Formula  Space group  Theory  Remark  Total magnetic moment per atom [μB per atom]
rhombohedral phosphorus  -  vdW-DF3-opt2  -  0.0
La2 Pb5  Cmmm, orthorhombic  r²SCAN+rVV10  -  0.0
La1 O1 P1 Zn1  P4/nmm, tetragonal  DFT-HSE06  -  0.0
BaPt2Ga5  Immm  DFT-r2SCAN  -  0.0
lithium gadolinium molybdate  P2/c, monoclinic  DFT-r2SCAN  the magnetic order is undecided  0.0
Be1 Ir1 Sr1  P4/nmm, tetragonal  r²SCAN+rVV10  -  0.0
Fe3CoAl  R-3m  DFT-r2SCAN  -  1.8
marcasite-type iron diphosphide  Pnnm, orthorhombic  DFT-r2SCAN  -  0.0